Simulation summary

Sr3B6O11F2 (P21), O on F's site, site 2a at 0.34 0.44 0.9, in the growth that favours it most by r2SCAN with HSE06 band edges (remark: further charges may be stable) => formation energy with Fermi level at valence band top (charge 0) 1.78 eV
Zr3O3N2 (Cmcm, No. 63), Al-for-Zr substitution, 4c site (0, 0.19, 0.25), most favorable growth conditions for this defect by r2SCAN with HSE06 band edges (remark: further charges may be stable) => formation energy with Fermi level in mid gap 2.38 eV
ThPSe(001) (P4/nmm, No. 129), Se-terminated, with Th beneath by r2SCAN => tensile surface stress averaged over directions 2.2 N/m
hafnium silicide Hf2Si (I4/mcm, No. 140), (110) surface plane, terminated by 2 Hf, with Hf beneath and, on the other side, Hf-terminated, with 2 Si beneath by r2SCAN => mean surface energy 2.66 J/m², mean tensile surface stress averaged over directions 1.5 N/m
Fe-Co compound Fe7Co (C2/m, No. 12), (010) surface plane, Fe7Co-terminated, with Fe7Co beneath by r2SCAN => outer atoms move out from slab middle (Fe) -0.01 Å, outer atoms move out from slab middle (Co) -0.12 Å
Mg-Zn compound MgZn3 (R-3m, No. 166), (0001) surface plane, MgZn2-terminated, with 3 Zn beneath and, on the other side, terminated by 3 Zn, with Mg beneath by r2SCAN => mean surface energy 0.91 J/m², mean tensile surface stress averaged over directions 2.4 N/m
aluminum niobium oxide AlNbO4 (P2/c, No. 13), (011) surface plane, O-terminated, with Al beneath by r2SCAN => outer atoms move out from slab middle (O) -0.01 Å
lanthanum aluminum oxide La4Al2O9 (P21/c, No. 14), O self-interstitial by HSE06 (remark: further charges may be stable) => transition level above valence band (0/-2) 2.61 eV, transition level below conduction band (0/-2) 3.11 eV
calcium vanadium nitride Ca3VN3 (Cmcm, No. 63), H at an interstitial site by DD-RSH-CAM => transition level above valence band (+1/0) 1.18 eV, transition level below conduction band (+1/0) 1.14 eV
Cu3SbSe3 (Pnma, No. 62), Co-for-Cu substitution, multiplicity 4, Wyckoff letter c, fractional position 0.21, 0.25, 0.05 by r2SCAN with HSE06 band edges => zero phonon line (hole capture at charge -1) 1.05 eV, relaxation energy (hole capture at charge -1) 0.24 eV, mean phonon energy (hole capture at charge -1) 20 meV, lower bound on the Huang Rhys factor (hole capture at charge -1) 11.8, classical barrier to nonradiative capture (hole capture at charge -1) 0.70 eV, emission peak if radiative (hole capture at charge -1) 0.81 eV
C10H12FeN6O2PdS4(10-1) (P-1, No. 2), H-terminated, with CN (out of CHN), N, 2 H, a half layer of C, 2 C, a half layer of H, H, C, N, CH (out of CHN) and HS beneath, from the bulk band edges by HSE06 => electron affinity 4.79 eV
Cd2GeSiAs4 (I-4, No. 82), O-for-As substitution, at the defect's most favorable μ limit by r2SCAN+rVV10 with HSE06 band edges => formation energy with Fermi level in mid gap 2.43 eV
Ba3Ge2B6O16(011) (P-1, No. 2), terminated by a half layer of Ba, with B beneath by r2SCAN => outer atoms move out from slab middle (Ba) -0.21 Å
AuSnF6 (P-1), (010) surface, ending in F over F and F, from the bulk band edges by r2SCAN+rVV10 => ionization potential 8.58 eV
Sr-Pt-Cu-Ga compound SrPtCuGa2 (P4/nmm, No. 129), (001) surface plane, terminated by a half layer of Sr, with Ga beneath by r2SCAN => work function 2.26 eV
delafossite GaCuO2 (R-3m, No. 166), O monovacancy by r2SCAN with HSE06 band edges (remark: further charges may be stable) => zero phonon line (electron capture at charge +1) 1.75 eV, relaxation energy (electron capture at charge +1) 0.56 eV, mean phonon energy (electron capture at charge +1) 35 meV, lower bound on the Huang Rhys factor (electron capture at charge +1) 15.9, classical barrier to nonradiative capture (electron capture at charge +1) 0.63 eV, emission peak if radiative (electron capture at charge +1) 1.19 eV